When Hf₂TiN₃ (C2/m) (+3.6% uniaxial strain along [001]) is calculated with DFT-PBE, the longest distance from Hf to its first shell of neighbours is 2.301 Å and the mean transverse strain is -0.908 %.